DFT results

r²SCAN gives an O atom (bonded to 2 Ga and 1 Zn; 3.64 Å from the defect) at an O vacancy holding one H (charge +1; as H on metal; the missing O was bonded to 1 In, 1 Ga and 1 Zn; nearest metals Ga at 2.0 Å, In at 2.1 Å, Zn at 2.7 Å, In at 3.1 Å and Ga at 3.4 Å) in non-crystalline InGaZnO4 formed by cooling at 270 kelvin per picosecond (remark: such values missed their lab check; a learned potential made the glass) a ¹⁷O C_Q of 5.41 MHz and a quadrupole asymmetry parameter η of 0.65.